| compound | symmetry | theory | wavenumber of the lowest-lying optical phonon at the Brillouin zone centre (negative if imaginary) [cm⁻¹] |
|---|---|---|---|
| Sn3NiHf2 | R-3m, no. 166 | PBEsol | -54.18 |